Computed values

* SnSeTe, isolated sheet: PBEsol work function 5.13 eV
* NbS2 (niobium disulfide), isolated sheet, on the lattice of MoS2: HSE06 (remark: doubtful: this k-mesh is coarse for a metal) work function 5.41 eV